| Compound | System | Method | Remark | Result |
|---|---|---|---|---|
| splitting of chemisorbed CH<sub>2</sub>N into adsorbed HCN and a hydrogen adatom on Si-terminated NbSi<sub>2</sub>(10-12) | - | RPBE//rev-vdW-DF2 | not checked against measurements; the surface itself rearranges | reaction energy at infinite separation of the adsorbed species 0.10 eV |
| a-SiO<sub>2</sub> with an OH site density of 4.1 sites/nm² | reaction O-H* + MoCl5 → O-MoCl4* + HCl at a full inhibitor layer of butyl(dimethylamino)dimethylsilane (bound by SiMe2(nBu)(NMe2) + H* → SiC6H15* + C2H7N; 2.1 per nm²), slab cell with a surface area of 1.45 nm² | optB88-vdW//r2SCAN+rVV10 | not checked against measurements; one patch of a glass that a learned potential made; the slab has a lower form | energy of the adsorbed products relative to the separated reactants 0.38 eV; ΔE<sub>rxn</sub> (separated reactants → separated products) 0.18 eV |
| Si<sub>28</sub>B<sub>24</sub>N<sub>54</sub>C<sub>8</sub>H<sub>10</sub> model of amorphous SiBCN with 8 at.% hydrogen | reaction Si-C + H2O → Si-OH + H-C of one molecule with one Si-C bond, at one 1.97 Å bond picked for a low product, with the attacked Si bonded to 3 N and 1 C, and the leaving C to 4 Si at angles of 94°, 115° and 116° to the bond | PBE0-D3(BJ) on r2SCAN+rVV10 geometries | the same calculation in r2SCAN+rVV10 missed its lab check on reaction energies; the glass is a bond-switching model; other bonds change too; this glass's gap and easiest reactions may be those of defects; the molecule splits at another bond first | energy of reaction from the separated gas molecule and glass, negative when energetically favored -1.45 eV |
| GaN(10-10) surface with one OH on every surface Ga atom and one H on every surface N atom | etch step *NH + HCl(g) → Cl (on 1 Ga) + *NH-H (HCl splitting its H-Cl bond), 0.99 nm² slab model | HSE06-D3(BJ)//r2SCAN+rVV10 | not checked against measurements | product energy relative to the separated reactants 0.88 eV |
| loss of one H atom from adsorbed CH<sub>3</sub>C(O)CC(CH)O to the Mo(110) surface, leaving CH<sub>2</sub>C(O)CC(CH)O* and H* | - | RPBE//rev-vdW-DF2 | not checked against measurements | reaction energy at infinite separation of the adsorbed species 0.18 eV |
| reaction Ru(CH2CHCHCH2)(PhEt)* + O* → Ru(CH2CHCHCH)(PhEt)* + OH* on Ru(10-11) | PhEt: ethylbenzene | RPBE//rev-vdW-DF2 | this method puts whole depositions too far uphill | reaction energy at infinite separation of the adsorbed species 0.59 eV |
| a-SiCN:H with 21 at.% H (modeled as Si<sub>46</sub>N<sub>32</sub>C<sub>26</sub>H<sub>28</sub>) | reaction Si-H + H2O → Si-OH + H2 of one molecule with one Si-H bond, typical-bond average, N = 3 | r2SCAN+rVV10 | this method missed its lab check on reaction energies; the glass is a bond-switching model; this glass's gap and easiest reactions may be those of defects; many such bonds gave no path | reaction energy (relative to the gas-phase molecule and pristine glass, by-product in the gas phase, negative if exothermic) -0.89 eV |
| the reaction Ir(acac)(CO)2* → Ir(acac)(CO)* + CO* on Ir(111) | acac: acetylacetonate | r2SCAN+rVV10//rev-vdW-DF2 | this method puts whole depositions too far uphill | reaction energy at infinite separation of the adsorbed species -0.07 eV |
| splitting of CH<sub>2</sub>CCH* into co-products CH<sub>2</sub>C* and CH* on the (111) face of copper | - | RPBE//rev-vdW-DF2 | not checked against measurements | reaction energy at infinite separation of the adsorbed species 1.26 eV |
| bilayer-stepped 4H-SiC(000-1), otherwise H-saturated | reaction SiHCl(g) → SiHCl* (addition to dangling bonds; one Si atom bonds to the bare site) at a bare Si atom at a step's edge, neighbouring Si atom carrying H, lateral cell area 2.62 nm² | ωB97M-V//r2SCAN+rVV10 with a CCSD(T) cluster correction | not checked against measurements | reaction energy from separated reactants to product -2.21 eV |
| otherwise H-passivated Si(001)-2×1 surface with non-rebonded SB steps | reaction Cl* + H* → HCl(g) (recombinative desorption) at two neighbouring atoms of a step's edge (Ge-Cl and Ge-H), lateral cell area of 4.73 nm² | r2SCAN+rVV10 | not checked against measurements; a state with two lone dangling bonds may have a lower, spin-polarized form; its electronic state is in doubt | reaction energy ΔE<sub>r</sub> to the isolated products 2.40 eV; energy of desorption of the gaseous product 0.24 eV |
| CH<sub>3</sub>N(CH<sub>3</sub>)CH<sub>2</sub>C(CH<sub>3</sub>)O* dissociation to CH<sub>3</sub>N(CH<sub>3</sub>)CH<sub>2</sub>C(CH<sub>2</sub>)O* + H* on Ni-terminated δ-Ni<sub>2</sub>Si(100) (cell axes ordered b < a < c) | - | r2SCAN+rVV10//rev-vdW-DF2 | not checked against measurements | reaction energy at infinite separation of the adsorbed species -0.18 eV |
| CHCHC* → CHCC* + H* on the Sc/Si-terminated ScSi(010) surface (lattice constants c < a < b) | - | optB88-vdW//rev-vdW-DF2 | not checked against measurements; the program warned about an electronic state | reaction energy at infinite separation of the adsorbed species 0.40 eV |
| the reaction Ta(CH3)2NCl2* + H* → Ta(CH3)NCl2* + CH4* on N-terminated ε-TaN(10-11) | - | optB88-vdW//rev-vdW-DF2 | this method puts whole depositions too far uphill | reaction energy at infinite separation of the adsorbed species -0.19 eV |
| breakup of surface-bound P2 into 2 adsorbed P on TaSi<sub>2</sub>(10-12) terminated by Si | - | RPBE//rev-vdW-DF2 | not checked against measurements; the surface itself rearranges | reaction energy at infinite separation of the adsorbed species -0.25 eV |
| loss of one H atom from adsorbed COOH to the Rh(111) surface, leaving CO<sub>2</sub>* and H* | - | optB88-vdW//rev-vdW-DF2 | not checked against measurements | reaction energy at infinite separation of the adsorbed species 0.09 eV |
| a-Ta<sub>2</sub>O<sub>5</sub> with an OH site density of 4.7 sites/nm² | reaction Ru(tmm)(CO)3 → Ru(tmm)(CO)2* + CO (Ru(tmm)(CO)3 = tricarbonyl(trimethylenemethane)ruthenium) at a full inhibitor layer of butanethiol (bound by BuSH + OH* → C4H9S* + H2O; 3.1 per nm²), slab cell with a surface area of 1.27 nm² | optB88-vdW//r2SCAN+rVV10 | not checked against measurements; one patch of a glass that a learned potential made; the slab has a lower form | energy of the adsorbed products relative to the separated reactants 0.81 eV; ΔE<sub>rxn</sub> (separated reactants → separated products) 0.83 eV |
| dissociation of adsorbed SiBrN(CH<sub>3</sub>)<sub>2</sub> into SiN(CH<sub>3</sub>)<sub>2</sub>* and Br* on Si-terminated t-MoSi<sub>2</sub>(112) (tetragonal) | - | RPBE//rev-vdW-DF2 | not checked against measurements | reaction energy at infinite separation of the adsorbed species -0.21 eV |
| (111) surface of silicon with one F atop every top-layer Si atom | etch step (*Si)2SiF2 + H(g) → (*Si)SiHF2 + *Si• (H• breaking the Si-Si back bond; once the site has reacted with 1 F2), A = 1.15 nm² per surface cell | HSE06-D3(BJ)//r2SCAN+rVV10 with a ωB97M-V cluster correction | not checked against measurements; an adsorbed atom starts beneath the surface | reaction energy relative to the separated reactants -1.50 eV |
| reaction Co(tmeda)Cl2* + SiCl3* → Co(tmeda)Cl* + SiCl4* on Co/Si-terminated CoSi(100) | tmeda: tetramethylethylenediamine | optB88-vdW//rev-vdW-DF2 | this method puts whole depositions too far uphill | reaction energy at infinite separation of the adsorbed species 1.43 eV |
| amorphous Si<sub>2</sub>N<sub>2</sub>O substrate exposing 1.7 NH<sub>2</sub>, 3.4 OH and 3.4 NH sites per square nanometer | reaction O-H* + SiH4 → O-SiH3* + H2, slab cell with a surface area of 1.18 nm² | HSE06-D3(BJ)//r2SCAN+rVV10 | not checked against measurements; its edge-sharing tetrahedra may be unusually reactive; one patch of a glass that a learned potential made; the gaseous product is hardly bound there; the slab has a lower form | energy of the adsorbed products relative to the separated reactants -0.95 eV |
| surface reaction CHNH* → HCN* + H* on the Si-terminated IrSi(011) surface (axes b < a < c) | - | RPBE//rev-vdW-DF2 | not checked against measurements | reaction energy at infinite separation of the adsorbed species 0.74 eV |
| the reaction Co(cyclo[C(CHCH3)CHCHCHCH])(EtCp)* → Co(EtCp)* + cyclo[C(CHCH3)CHCHCHCH]* on Co(0001) | - | rev-vdW-DF2 | this method puts whole depositions too far uphill | reaction energy at infinite separation of the adsorbed species -0.76 eV |
| a-HfO<sub>2</sub> with an OH site density of 6.7 sites/nm² | reaction O-H* + HfCl4 → O-HfCl3* + HCl at a full inhibitor layer of butanethiol (bound by BuSH + OH* → C4H9S* + H2O; 3.3 per nm²), less one molecule per cell,, slab cell with a surface area of 1.19 nm² | ωB97M-V//r2SCAN+rVV10 | not checked against measurements; one patch of a glass that a learned potential made; the separated products may be too high | ΔE<sub>rxn</sub> (separated reactants → separated products) -0.72 eV |